Task: estimate the GGA-PBEsol result for ZrGe2 in P21/m.
Answer: electronic DOS in a window of about ±0.4 eV centered on the Fermi energy 0.295 states/eV per atom, arithmetic mean of the Voigt and Reuss shear moduli 79.38 GPa, VRH Young's modulus 195.2 GPa, Poisson's ratio from the Hill-averaged bulk and shear moduli 0.229, polycrystalline P-wave velocity 5.536 km/s and polycrystalline shear wave velocity 3.281 km/s

Task: estimate the HSE result for the (112̄0) surface of cadmium metastannate in R3c (film 5.5 angstroms in thickness).
Answer: ionization potential 7.03 eV

Task: estimate the optB88-vdW result for the (112̄0) surface of CsLuTe₂ in P6₃/mmc (film 11.0 angstroms in thickness).
Answer: electron affinity χ 2.59 eV

Task: estimate the HSE result for a 2D sheet of S₂Se₄Sn₃.
Answer: computed bandgap energy 1.56 eV

Q: What does HSE give for a (110) surface slab of Ag₂AlTi (t ≈ 8 Å, outermost Ti atoms replaced with Ta)?
A: The electronic DOS in a window of about ±0.2 eV centered on the Fermi energy is 0.477 states/eV per atom.

Task: estimate the r²SCAN result for a Mo_{Ti} center in ordered Hf₀.₅Ti₀.₅Mn₂ in F4̄3m (substitution level 1/4) (remark: doubtful).
Answer: electronic DOS in a window of about ±0.4 eV centered on the Fermi energy 0.864 states/eV per atom, DOS spin polarization near E_F 40.77 %, total spin magnetic moment of the cell 20.17 μ_B and maximum site-projected spin moment 1.854 μ_B

Task: estimate the r²SCAN result for a Pd_{Au} center (site 1 of 2) in Ag₂Au in P6̄2m (substitution level 1/9).
Answer: substitutional energy -0.11 eV

Q: What does GGA-PBEsol give for the (110) surface of Mg4YPt5 in P4/mmm (9.4 Å film)?
A: The electronic DOS in a window of about ±0.2 eV centered on the Fermi energy is 0.249 states/eV per atom.

Q: What does r²SCAN give for Sb substituting for Te (site 2 of 4) in Cd5Hg3Se2Te6 in Pmm2 (1 in 12) (remark: doubtful)?
A: The total spin magnetic moment of the cell is 0.344 μ_B and the maximum site-projected spin moment is 0.071 μ_B.

Q: What does DFT-LDA give for the (11-20) surface of IrCo2Ni in P-6m2 (7.8 Å film)?
A: The vacuum work function is 4.63 eV.

Task: estimate the HSE result for the (100) surface of Al₇Ca₃Mg₂ in C2/m (film 4.6 angstroms in thickness).
Answer: vacuum work function 3.44 eV

Q: What does MS1 give for a 2D sheet of MoSSe in R3m (2-layer-thick film)?
A: The computed direct gap E_g,dir is 1.685 eV.

Q: What does r²SCAN give for the (110) surface of Ga8Sn in I4/mmm (12.3 Å film)?
A: The average nearest-neighbor distance is 2.844 Å, the height difference between the highest and lowest nuclei in the film is 10.32 Å and the separation of the closest pair of atoms is 2.783 Å.

Q: What does GGA-PBEsol give for Ag₄Al₃ in R3m?
A: The ΔE_f is -0.06 eV per atom.

Q: What does HSE give for a Sn_{Ge} center in GaGeV₄ in P4/mmm (substitution level 1/4)?
A: The electronic DOS in a window of about ±0.4 eV centered on the Fermi energy is 0.410 states/eV per atom.

Task: estimate the HSE result for the (001) surface of AgAuSn₂ in P2₁/m (film 14.1 angstroms in thickness).
Answer: computed bandgap energy 0.00 eV